DFT results

Formula  Symmetry  Functional  ρλ figure of merit along the worst transport axis [×10⁻¹⁶ Ω m²]
Sc3CSeF  P2_1/m  r2SCAN  62.7
BaCu4Si2  I4/mcm  r2SCAN  17.0
YbAl2Ge2  P-3m1  r2SCAN  48.9
La4Ge2N  Cmce  r2SCAN  38.0